Relaxed structures from a DFT study of Si on C's site next to a vacancy of C in SiC (P63mc)

They can include metastable forms and reference structures, such as a clean host or a free molecule. Learned potentials proposed many of the starting structures, and made any amorphous part.

A periodic cell (C198Si201, charge +2), relaxed in HSE06:
399
Lattice="15.3638 0 0 -7.6819 13.3055 0 0 0 20.1123" pbc="T T T"
Si -4.611 7.988 -0.001
Si -3.074 10.65 0
C 0.003 0.005 1.886
C 6.14 0.007 1.877
C 3.104 0.06 1.886
C 7.732 2.6 1.876
C 1.507 2.677 1.883
C 10.766 2.659 1.884
C 13.823 2.665 1.885
Si 6.069 5.192 1.862
C -3.059 5.329 1.881
C -0.039 5.335 1.88
C 2.992 5.291 1.875
C 9.286 5.322 1.884
C -4.611 7.99 1.887
C -1.543 7.994 1.884
C 1.533 7.973 1.885
C 4.569 8.028 1.882
C 7.699 8.011 1.885
C -0.004 10.64 1.881
C 6.145 10.646 1.886
C -6.129 10.674 1.884
C -3.074 10.661 1.887
C 3.064 10.652 1.882
C 1.554 13.281 1.882
C 4.615 13.302 1.886
Si 9.276 1.72 2.527
Si -0.022 1.768 2.523
Si 12.299 1.766 2.519
Si -1.548 4.439 2.519
Si 10.8 4.439 2.519
Si 1.457 4.451 2.517
Si -3.074 7.102 2.517
Si -0.014 7.104 2.517
Si 3.071 7.088 2.529
Si 9.223 7.098 2.527
Si -4.607 9.764 2.518
Si -1.542 9.76 2.518
Si 1.541 9.752 2.517
Si 4.59 9.783 2.516
Si 7.696 9.785 2.518
Si -6.142 12.443 2.524
Si -3.076 12.423 2.53
Si 0.031 12.396 2.526
Si 3.086 12.407 2.518
Si 6.148 12.417 2.518
Si 6.345 1.67 2.609
Si 3.006 1.81 2.579
Si 4.3 4.144 2.611
Si 7.897 4.325 2.611
Si 6.118 7.272 2.596
C -0.004 1.772 4.41
C 3.061 1.767 4.443
C 6.15 1.773 4.427
C 9.227 1.762 4.412
C 12.293 1.769 4.408
C -1.54 4.434 4.409
C 1.519 4.433 4.407
C 10.764 4.432 4.411
C -3.074 7.096 4.408
C -0.004 7.096 4.407
C 3.076 7.084 4.416
C 9.216 7.092 4.418
C -4.609 9.758 4.408
C -1.537 9.758 4.407
C 1.538 9.752 4.407
C 4.606 9.758 4.409
C 7.685 9.76 4.408
C -6.144 12.421 4.41
C -3.074 12.42 4.413
C 0.002 12.415 4.41
C 3.075 12.414 4.409
C 6.148 12.416 4.407
C 4.567 4.387 4.459
C 7.725 4.41 4.471
C 6.142 7.124 4.462
Si 1.515 2.667 5.05
Si 10.766 2.66 5.037
Si 13.824 2.662 5.035
Si -3.069 5.325 5.037
Si -0.013 5.326 5.038
Si 6.148 5.315 5.015
Si -4.608 7.983 5.035
Si -1.539 7.983 5.033
Si 1.533 7.978 5.033
Si -6.144 10.643 5.035
Si -3.074 10.637 5.036
Si 0.001 10.633 5.035
Si 3.072 10.641 5.036
Si 6.145 10.643 5.033
Si 1.545 13.294 5.043
Si 4.612 13.301 5.034
Si 7.679 13.304 5.036
Si 4.592 2.64 5.091
Si 7.714 2.655 5.078
Si 3.045 5.318 5.057
Si 9.245 5.326 5.064
Si 4.599 7.992 5.059
Si 7.69 7.993 5.055
Si -4.615 13.29 5.05
Si -1.537 13.277 5.052
C 4.613 2.644 6.946
C 7.685 2.648 6.94
C -1.537 2.66 6.917
C 1.533 2.66 6.924
C 10.756 2.658 6.918
C -3.072 5.323 6.919
C -0.003 5.322 6.919
C 3.065 5.319 6.929
C 6.142 5.313 6.906
C 9.227 5.323 6.935
C -4.608 7.984 6.918
C -1.537 7.983 6.916
C 1.535 7.981 6.916
C 4.602 7.984 6.931
C 7.687 7.985 6.93
C -6.145 10.643 6.917
C -3.073 10.643 6.917
C 0.001 10.641 6.916
C 3.072 10.641 6.918
C 6.145 10.642 6.915
C -7.682 13.304 6.917
C -4.609 13.301 6.925
C -1.535 13.3 6.924
C 1.538 13.3 6.921
C 4.61 13.303 6.916
Si 10.758 0.884 7.549
Si 13.827 0.885 7.547
Si 12.293 3.548 7.549
Si -1.538 6.21 7.549
Si 4.608 6.207 7.548
Si 7.682 6.208 7.548
Si -3.072 8.868 7.548
Si -0.001 8.867 7.547
Si 1.538 11.526 7.55
Si 4.609 11.529 7.547
Si 7.681 11.529 7.547
Si 1.533 0.883 7.552
Si 4.609 0.872 7.566
Si 7.687 0.875 7.561
Si -0.005 3.549 7.552
Si 3.068 3.545 7.559
Si 6.149 3.546 7.558
Si 9.226 3.547 7.558
Si 1.53 6.21 7.554
Si 10.761 6.213 7.557
Si 3.068 8.87 7.554
Si 6.145 8.87 7.552
Si 9.222 8.87 7.553
Si -4.61 11.525 7.552
Si -1.535 11.522 7.551
C 1.536 0.885 9.438
C 4.61 0.88 9.447
C 7.682 0.881 9.444
C 10.755 0.885 9.436
C 13.828 0.886 9.436
C -0.001 3.548 9.438
C 3.072 3.545 9.441
C 6.147 3.546 9.441
C 9.22 3.546 9.441
C 12.292 3.548 9.436
C -1.537 6.21 9.437
C 1.534 6.209 9.44
C 4.609 6.206 9.435
C 7.681 6.207 9.435
C 10.758 6.211 9.442
C -3.072 8.87 9.437
C -0.001 8.869 9.436
C 3.07 8.87 9.44
C 6.145 8.87 9.438
C 9.221 8.87 9.44
C -4.609 11.528 9.438
C -1.536 11.528 9.438
C 1.536 11.529 9.437
C 4.609 11.53 9.435
C 7.682 11.53 9.435
Si -1.537 2.66 10.058
Si 1.534 2.659 10.058
Si 4.609 2.658 10.059
Si 7.684 2.658 10.059
Si 10.758 2.659 10.057
Si -3.071 5.322 10.059
Si -0.002 5.322 10.058
Si 3.072 5.322 10.056
Si 6.146 5.322 10.057
Si 9.22 5.323 10.056
Si -4.607 7.984 10.06
Si -1.537 7.983 10.058
Si 1.534 7.983 10.059
Si 4.608 7.983 10.055
Si 7.683 7.983 10.055
Si -6.146 10.643 10.059
Si -3.073 10.641 10.059
Si 0.001 10.641 10.058
Si 3.073 10.643 10.058
Si 6.145 10.644 10.056
Si -4.611 13.3 10.061
Si -1.535 13.299 10.063
Si 1.539 13.301 10.059
Si 4.61 13.303 10.057
Si 7.681 13.303 10.057
C 0 -0.001 11.942
C 12.292 -0.001 11.941
C -1.537 2.66 11.942
C 1.534 2.66 11.94
C 4.609 2.659 11.942
C 7.684 2.659 11.941
C 10.758 2.66 11.94
C -3.071 5.322 11.942
C -0.002 5.322 11.941
C 3.071 5.322 11.94
C 6.146 5.322 11.939
C 9.22 5.322 11.94
C -4.608 7.984 11.944
C -1.537 7.983 11.943
C 1.534 7.984 11.942
C 4.609 7.984 11.939
C 7.683 7.984 11.939
C -6.145 10.645 11.942
C -3.072 10.643 11.944
C 0 10.643 11.943
C 3.072 10.645 11.941
C 6.146 10.646 11.939
C -4.61 13.303 11.944
C -1.535 13.302 11.945
C 1.538 13.303 11.942
Si -0.002 1.773 12.567
Si 3.069 1.772 12.562
Si 6.147 1.771 12.563
Si 9.224 1.771 12.562
Si 12.293 1.773 12.568
Si -1.537 4.434 12.569
Si 1.533 4.435 12.562
Si 4.609 4.436 12.56
Si 7.684 4.436 12.561
Si 10.758 4.434 12.564
Si -3.072 7.096 12.57
Si -0.001 7.096 12.569
Si 3.071 7.098 12.563
Si 6.146 7.099 12.56
Si 9.22 7.097 12.565
Si -4.609 9.757 12.57
Si -1.536 9.757 12.57
Si 1.537 9.757 12.569
Si 4.61 9.76 12.563
Si 7.682 9.76 12.565
Si -6.148 12.417 12.568
Si -3.073 12.416 12.568
Si 0.003 12.416 12.568
Si 3.075 12.417 12.568
Si 6.145 12.418 12.568
C -0.003 1.773 14.46
C 3.068 1.772 14.455
C 6.147 1.773 14.456
C 9.226 1.77 14.452
C 12.293 1.773 14.461
C -1.537 4.435 14.461
C 1.531 4.434 14.453
C 4.608 4.436 14.453
C 7.685 4.435 14.452
C 10.759 4.433 14.454
C -3.073 7.097 14.462
C -0.001 7.097 14.461
C 3.071 7.099 14.454
C 6.146 7.101 14.451
C 9.22 7.098 14.456
C -4.609 9.759 14.463
C -1.537 9.759 14.463
C 1.537 9.758 14.461
C 4.61 9.763 14.453
C 7.683 9.763 14.455
C -6.147 12.419 14.461
C -3.073 12.419 14.462
C 0.003 12.418 14.461
C 3.075 12.418 14.46
C 6.146 12.42 14.461
Si 4.604 2.659 15.048
Si 12.293 0 15.079
Si 15.362 0 15.079
Si -1.538 2.662 15.079
Si 1.53 2.661 15.067
Si 7.694 2.658 15.052
Si 10.759 2.661 15.075
Si -3.072 5.323 15.077
Si -0.004 5.324 15.076
Si 3.064 5.324 15.054
Si 6.148 5.328 15.055
Si 9.226 5.322 15.063
Si -4.608 7.985 15.079
Si -1.538 7.984 15.08
Si 1.535 7.985 15.076
Si 4.609 7.993 15.062
Si 7.684 7.992 15.064
Si -6.145 10.645 15.079
Si -3.073 10.643 15.08
Si 0.001 10.643 15.079
Si 3.074 10.646 15.077
Si 6.146 10.647 15.076
Si -4.612 13.303 15.069
Si -1.533 13.302 15.068
Si 1.541 13.304 15.074
C 4.601 2.657 16.95
C 7.701 2.652 16.938
C 3.058 5.324 16.941
C 9.23 5.32 16.947
C 4.607 7.998 16.943
C 7.684 7.998 16.947
C 0 0.002 16.968
C 3.068 0 16.965
C 12.293 0 16.968
C -1.537 2.662 16.968
C 1.529 2.661 16.963
C 10.759 2.66 16.965
C -3.072 5.323 16.966
C -0.004 5.324 16.965
C 6.147 5.33 16.951
C -4.609 7.986 16.968
C -1.538 7.987 16.968
C 1.535 7.985 16.965
C -6.145 10.649 16.969
C -3.073 10.647 16.971
C 0.001 10.645 16.968
C 3.074 10.647 16.965
C 6.146 10.647 16.966
C -1.531 13.303 16.963
C 1.542 13.304 16.964
Si 4.61 0.866 17.545
Si 6.169 3.536 17.495
Si 3.053 3.561 17.54
Si 4.583 6.231 17.537
Si 7.712 6.23 17.544
Si 1.53 0.887 17.59
Si 7.693 0.882 17.579
Si 10.76 0.887 17.592
Si 13.826 0.888 17.595
Si -0.009 3.553 17.592
Si 9.229 3.552 17.58
Si 12.292 3.551 17.593
Si -1.54 6.213 17.592
Si 1.525 6.215 17.587
Si 10.76 6.213 17.59
Si -3.074 8.872 17.596
Si -0.001 8.871 17.594
Si 3.07 8.875 17.588
Si 6.146 8.874 17.585
Si 9.22 8.876 17.592
Si -4.61 11.53 17.595
Si -1.534 11.526 17.592
Si 1.539 11.53 17.59
Si 4.61 11.532 17.594
Si 7.681 11.533 17.595
C 6.175 3.515 19.395
C 4.568 6.231 19.413
C 7.719 6.232 19.422
C 1.536 0.892 19.488
C 4.615 0.877 19.485
C 7.693 0.882 19.48
C 10.759 0.887 19.488
C 13.828 0.89 19.49
C 9.222 3.549 19.483
C -0.001 3.553 19.488
C 3.062 3.553 19.482
C 12.292 3.552 19.488
C -1.54 6.216 19.484
C 1.529 6.208 19.483
C 10.757 6.213 19.486
C -3.075 8.878 19.491
C -0.002 8.871 19.488
C 3.069 8.873 19.483
C 6.144 8.87 19.483
C 9.219 8.879 19.489
C -4.606 11.547 19.493
C -1.536 11.537 19.49
C 1.537 11.529 19.484
C 4.61 11.531 19.488
C 7.682 11.535 19.49
Si 4.618 2.667 19.74
Si 6.145 5.342 19.824
Si 3.06 0.008 20.11
Si 15.358 -0.001 20.11
Si 7.708 2.644 20.086
Si 1.515 2.654 20.108
Si 10.763 2.66 20.106
Si 13.824 2.662 20.109
Si -3.071 5.327 20.107
Si -0.012 5.329 20.107
Si 3.064 5.338 20.098
Si 9.226 5.324 20.103
Si -1.54 7.988 20.109
Si 1.535 7.985 20.108
Si 4.604 7.994 20.1
Si 7.681 7.992 20.103
Si 0.004 10.642 20.105
Si 3.073 10.645 20.107
Si 6.145 10.646 20.109
Si -6.145 10.653 20.109
Si -1.513 13.302 20.095
Si 1.552 13.295 20.104
Si 4.613 13.303 20.11

A periodic cell (C198Si201, charge +1, net moment 1 μB), relaxed in HSE06:
399
Lattice="15.3638 0 0 -7.6819 13.3055 0 0 0 20.1123" pbc="T T T"
Si 0.002 0.002 0
Si 3.077 0.016 0.001
Si -1.532 2.663 -0.001
Si 1.535 2.657 0.008
Si 3.073 5.321 0.001
Si -4.611 7.987 -0.001
Si 6.147 10.644 -0.002
Si -6.142 10.655 -0.001
Si 4.616 13.303 -0.002
C 0.002 0.008 1.888
C 3.109 0.093 1.893
C 7.757 2.598 1.86
C 1.484 2.683 1.89
C 10.769 2.658 1.883
C 13.817 2.667 1.886
Si 6.019 5.157 1.879
C -3.067 5.331 1.881
C -0.053 5.341 1.882
C 2.97 5.316 1.888
C 9.277 5.323 1.881
C -4.616 7.992 1.887
C -1.549 7.998 1.884
C 1.527 7.98 1.887
C 4.566 8.027 1.885
C 7.691 8.006 1.887
C -0.001 10.64 1.881
C 6.145 10.647 1.887
C -6.129 10.681 1.886
C -3.078 10.665 1.885
C 3.065 10.652 1.882
C -1.526 13.29 1.866
C 1.557 13.278 1.878
C 4.615 13.302 1.886
Si 6.258 1.721 2.483
Si 9.268 1.721 2.515
Si -0.027 1.773 2.524
Si 12.296 1.768 2.517
Si -1.556 4.441 2.518
Si 10.79 4.437 2.515
Si 1.444 4.458 2.518
Si -3.079 7.104 2.515
Si -0.02 7.109 2.516
Si 3.06 7.094 2.532
Si 9.217 7.097 2.524
Si -4.609 9.768 2.516
Si -1.544 9.767 2.514
Si 1.536 9.755 2.515
Si 4.589 9.781 2.516
Si 7.695 9.785 2.517
Si -3.074 12.437 2.519
Si 0.023 12.403 2.515
Si 3.084 12.408 2.515
Si 6.149 12.418 2.517
Si -6.133 12.46 2.523
Si 3.016 1.876 2.596
Si 4.227 4.133 2.65
Si 7.879 4.32 2.595
Si 6.11 7.252 2.592
C -0.013 1.775 4.413
C 6.122 1.792 4.369
C 9.219 1.764 4.404
C 12.287 1.771 4.408
C -1.546 4.437 4.41
C 1.512 4.437 4.412
C 10.758 4.434 4.408
C -3.079 7.099 4.407
C -0.009 7.1 4.409
C 3.068 7.093 4.421
C 9.212 7.094 4.416
C -4.613 9.761 4.407
C -1.542 9.762 4.406
C 1.533 9.759 4.407
C 4.603 9.761 4.41
C 7.682 9.762 4.409
C -6.148 12.424 4.41
C -3.081 12.424 4.406
C -0.003 12.422 4.402
C 3.072 12.416 4.407
C 6.144 12.418 4.408
C 3.046 1.768 4.462
C 4.553 4.408 4.486
C 7.717 4.415 4.461
C 6.137 7.128 4.463
Si 15.358 0.001 5.035
Si 7.69 2.652 5.045
Si 10.755 2.66 5.031
Si 13.817 2.664 5.035
Si -3.076 5.326 5.035
Si -0.018 5.329 5.038
Si 6.139 5.319 5.016
Si -1.544 7.988 5.031
Si 1.527 7.986 5.034
Si 10.751 7.986 5.032
Si -6.147 10.648 5.032
Si -3.077 10.645 5.03
Si -0.004 10.643 5.029
Si 3.068 10.645 5.034
Si 6.142 10.645 5.032
Si -4.62 13.296 5.049
Si -1.545 13.302 5.02
Si 1.538 13.299 5.034
Si 4.608 13.304 5.031
Si 4.585 2.647 5.083
Si 1.508 2.668 5.054
Si 3.037 5.328 5.067
Si 9.236 5.325 5.058
Si 4.595 7.996 5.058
Si 7.685 7.995 5.053
C 6.142 0.004 6.906
C 12.289 -0.001 6.915
C 15.36 0 6.918
C 4.608 2.648 6.946
C 7.675 2.649 6.921
C 1.526 2.664 6.93
C 10.751 2.66 6.914
C 13.822 2.662 6.918
C -0.009 5.326 6.921
C 3.056 5.326 6.94
C 6.14 5.318 6.909
C 9.222 5.325 6.932
C 12.287 5.325 6.918
C -4.612 7.986 6.917
C -1.542 7.986 6.915
C 1.529 7.985 6.919
C 4.598 7.987 6.933
C 7.683 7.987 6.93
C -3.077 10.647 6.914
C -0.003 10.646 6.913
C 3.069 10.644 6.917
C 6.143 10.644 6.916
C 9.216 10.646 6.916
C -4.613 13.302 6.927
C 1.534 13.303 6.915
Si 7.68 0.88 7.549
Si 10.753 0.885 7.544
Si 13.824 0.888 7.547
Si 9.217 3.546 7.546
Si 12.287 3.55 7.547
Si -1.543 6.213 7.549
Si 4.604 6.209 7.549
Si 7.678 6.209 7.547
Si -3.076 8.872 7.545
Si -0.006 8.872 7.546
Si -1.539 11.531 7.54
Si 1.534 11.53 7.545
Si 4.606 11.531 7.545
Si 7.679 11.531 7.546
Si 1.531 0.886 7.552
Si 4.606 0.877 7.56
Si 3.065 3.548 7.558
Si 6.144 3.547 7.552
Si -0.01 3.552 7.554
Si 1.523 6.215 7.558
Si 10.755 6.214 7.554
Si 3.064 8.872 7.554
Si 6.142 8.872 7.551
Si 9.218 8.873 7.552
Si -4.613 11.528 7.551
C 1.534 0.886 9.44
C 4.609 0.881 9.444
C 7.68 0.883 9.436
C 10.754 0.886 9.434
C 13.826 0.887 9.436
C 3.07 3.547 9.443
C 6.145 3.547 9.438
C 9.217 3.546 9.434
C 12.289 3.549 9.436
C -0.004 3.55 9.441
C -1.539 6.211 9.438
C 1.53 6.211 9.444
C 4.607 6.208 9.438
C 7.679 6.209 9.435
C 10.755 6.212 9.44
C -3.074 8.872 9.435
C -0.003 8.871 9.436
C 3.068 8.871 9.441
C 6.143 8.871 9.439
C 9.219 8.872 9.439
C -4.611 11.529 9.438
C -1.538 11.532 9.431
C 1.534 11.53 9.434
C 4.607 11.531 9.435
C 7.681 11.532 9.436
Si 12.29 -0.001 10.056
Si 15.362 -0.001 10.058
Si 1.532 2.66 10.059
Si 4.608 2.659 10.058
Si 7.682 2.658 10.055
Si 10.755 2.66 10.054
Si 13.825 2.661 10.059
Si -3.074 5.323 10.058
Si -0.005 5.324 10.061
Si 3.069 5.323 10.058
Si 6.144 5.322 10.057
Si 9.217 5.322 10.054
Si -4.609 7.985 10.059
Si -1.539 7.985 10.058
Si 1.532 7.985 10.061
Si 4.606 7.984 10.057
Si 7.681 7.984 10.056
Si -6.147 10.644 10.059
Si -3.074 10.644 10.057
Si -0.002 10.644 10.055
Si 3.071 10.645 10.057
Si 6.144 10.645 10.057
Si -4.612 13.302 10.06
Si -1.536 13.301 10.059
Si 1.536 13.303 10.055
C 0 0 11.943
C 12.292 -0.001 11.941
C -1.536 2.66 11.943
C 1.535 2.66 11.942
C 4.609 2.659 11.941
C 7.684 2.659 11.938
C 10.758 2.66 11.937
C -3.071 5.322 11.942
C -0.002 5.322 11.945
C 3.071 5.322 11.942
C 6.146 5.322 11.939
C 9.22 5.322 11.938
C -4.608 7.984 11.942
C -1.537 7.984 11.943
C 1.535 7.983 11.944
C 4.608 7.983 11.941
C 7.683 7.984 11.939
C -6.145 10.645 11.942
C -3.072 10.644 11.942
C 0 10.643 11.941
C 3.072 10.644 11.941
C 6.146 10.646 11.94
C -4.61 13.303 11.943
C -1.535 13.302 11.942
C 1.538 13.303 11.938
Si 0 1.773 12.572
Si 3.071 1.772 12.565
Si 6.148 1.771 12.563
Si 9.224 1.771 12.561
Si 12.293 1.773 12.568
Si -1.537 4.434 12.571
Si 1.534 4.434 12.567
Si 4.609 4.435 12.563
Si 7.684 4.434 12.561
Si 10.757 4.433 12.564
Si -3.072 7.096 12.57
Si -0.001 7.096 12.571
Si 3.072 7.096 12.568
Si 6.146 7.097 12.563
Si 9.22 7.097 12.565
Si -4.609 9.758 12.57
Si -1.536 9.757 12.57
Si 1.537 9.757 12.569
Si 4.61 9.759 12.565
Si 7.683 9.759 12.566
Si -6.146 12.418 12.57
Si -3.072 12.417 12.568
Si 0.003 12.416 12.567
Si 3.075 12.417 12.568
Si 6.146 12.418 12.57
C 9.23 1.768 14.449
C 0.003 1.774 14.465
C 3.071 1.771 14.455
C 6.15 1.771 14.453
C 12.297 1.772 14.46
C -1.535 4.434 14.462
C 1.534 4.432 14.458
C 4.61 4.434 14.453
C 7.686 4.434 14.45
C 10.761 4.432 14.453
C -3.071 7.096 14.462
C 0 7.096 14.463
C 3.074 7.094 14.459
C 6.148 7.099 14.452
C 9.221 7.097 14.455
C -4.608 9.758 14.462
C -1.535 9.757 14.462
C 1.54 9.756 14.461
C 4.612 9.761 14.454
C 7.685 9.762 14.456
C -6.144 12.418 14.462
C -3.071 12.418 14.46
C 0.006 12.415 14.458
C 3.078 12.417 14.459
C 6.149 12.419 14.462
Si 0.003 0 15.083
Si 12.296 -0.001 15.08
Si -1.533 2.661 15.082
Si 1.539 2.661 15.081
Si 4.608 2.656 15.057
Si 7.696 2.655 15.055
Si 10.762 2.659 15.074
Si -3.071 5.322 15.079
Si 0 5.322 15.08
Si 3.069 5.316 15.069
Si 6.149 5.324 15.061
Si 9.227 5.32 15.064
Si -4.608 7.984 15.08
Si -1.536 7.983 15.081
Si 1.538 7.981 15.08
Si 4.611 7.989 15.067
Si 7.685 7.989 15.068
Si -6.143 10.645 15.082
Si -3.071 10.644 15.081
Si 0.004 10.641 15.079
Si 3.076 10.643 15.078
Si 6.148 10.645 15.079
Si -4.609 13.303 15.075
Si -1.53 13.301 15.07
Si 1.544 13.302 15.074
C 7.707 2.649 16.934
C 4.611 2.65 16.943
C 9.232 5.319 16.946
C 4.611 7.993 16.947
C 7.686 7.994 16.95
C 0.005 0.001 16.971
C 3.074 0 16.964
C -1.53 2.661 16.97
C 1.545 2.662 16.977
C 10.765 2.658 16.962
C -3.069 5.322 16.965
C 0 5.321 16.968
C 3.066 5.31 16.956
C 6.15 5.324 16.952
C -4.608 7.985 16.967
C -1.536 7.984 16.968
C 1.539 7.979 16.967
C -6.142 10.648 16.971
C -3.071 10.645 16.969
C 0.005 10.64 16.965
C 3.078 10.643 16.965
C 6.149 10.645 16.967
C -1.526 13.299 16.958
C 1.547 13.3 16.961
C 4.616 13.304 16.968
Si 6.167 3.523 17.512
Si 4.588 6.223 17.547
Si 7.709 6.223 17.549
Si 1.539 0.886 17.597
Si 4.618 0.873 17.563
Si 7.696 0.879 17.579
Si 10.763 0.885 17.592
Si 13.832 0.887 17.597
Si 3.087 3.542 17.587
Si 9.233 3.548 17.577
Si 12.298 3.549 17.593
Si 0.003 3.55 17.598
Si -1.536 6.211 17.593
Si 1.534 6.206 17.594
Si 10.761 6.211 17.591
Si -3.072 8.871 17.596
Si 0.003 8.866 17.594
Si 3.074 8.871 17.591
Si 6.148 8.87 17.588
Si 9.221 8.875 17.595
Si -4.606 11.534 17.598
Si -1.53 11.524 17.589
Si 1.542 11.527 17.59
Si 4.613 11.53 17.595
Si 7.684 11.532 17.597
C 6.194 3.507 19.385
C 4.573 6.226 19.421
C 7.717 6.227 19.429
C 1.542 0.891 19.493
C 4.628 0.861 19.469
C 7.698 0.876 19.475
C 10.763 0.885 19.486
C 13.833 0.889 19.491
C 3.11 3.527 19.529
C 9.238 3.549 19.474
C 0.01 3.552 19.491
C 12.301 3.551 19.487
C -1.539 6.214 19.484
C 1.536 6.199 19.488
C 10.758 6.213 19.485
C -3.075 8.876 19.49
C 0.002 8.864 19.488
C 3.071 8.869 19.485
C 6.145 8.868 19.485
C 9.218 8.879 19.491
C -4.605 11.546 19.496
C -1.529 11.522 19.482
C 1.541 11.525 19.482
C 4.612 11.53 19.489
C 7.684 11.535 19.491
Si 6.148 5.322 19.839
Si 4.691 2.627 19.975
Si 7.722 2.649 20.078
Si 10.77 2.659 20.105
Si -3.07 5.326 20.107
Si -0.009 5.327 20.109
Si 9.227 5.321 20.101
Si -1.54 7.987 20.109
Si 1.538 7.978 20.11
Si 4.606 7.986 20.104
Si 7.681 7.987 20.105
Si -3.072 10.649 20.11
Si 0.007 10.636 20.105
Si 3.075 10.642 20.107
Si -1.513 13.287 20.088
Si 1.552 13.293 20.102
